At the r2SCAN+rVV10 level, a (110) slab of Ge3SiTe4 (space group Pm-3m) shows a surface energy σ of 0.5 J/m².
At the r2SCAN+D4 level, a (021) slab of hexafluoroethane (space group C2/m) shows a surface energy σ of 0.1 J/m².
At the r2SCAN level, a (001) slab of Ni6AlGe (space group P4/mmm) shows a surface energy σ of 2.2 J/m².
At the r2SCAN+rVV10 level, a (001) slab of Pb7Bi4Se13 (space group C2/m) shows a surface energy σ of 0.3 J/m².
At the r2SCAN level, a (01-18) slab of MnIr2Ga4 (space group R-3m) shows a surface energy σ of 1.4 J/m².
According to r2SCAN, a (201) slab of tetrataenite (FeNi) has a surface energy σ of 2.6 J/m².
At the r2SCAN level, a (10-11) slab of Ti3TaGa2N2 (space group P3m1) shows a surface energy σ of 1.9 J/m².
According to r2SCAN, a (101) slab of BaSbF5 (space group Pbcm) has a surface energy σ of 0.4 J/m².
At the r2SCAN level, a (10-12) slab of Ta4AlC3 MAX phase shows a surface energy σ of 2.4 J/m².
According to r2SCAN, the (110) surface of Li2PbGeS4 (space group I-42m) has a surface energy σ of 0.5 J/m².
At the PBEsol level, a (111) slab of TiSnSb (space group Fddd) shows a surface energy σ of 1.1 J/m².
According to r2SCAN, a (10-11) slab of Sc4SbS3 (space group P6_3/mmc) has a surface energy σ of 0.9 J/m².